Computed values

* rhombohedral Pd-Zn compound Pd4Zn in R-3m, (0001) surface: RPBE RPBE-calculated carbon adsorption energy ΔE_C* 1.807 eV, CH3 adsorption energy (RPBE) 0.83 eV, RPBE adsorption energy of C relative to that of CH3 0.97 eV
* hexagonal lithium praseodymium phosphide LiPrP in P6_3/mmc, (0001) surface: RPBE RPBE-calculated carbon adsorption energy ΔE_C* 1.53 eV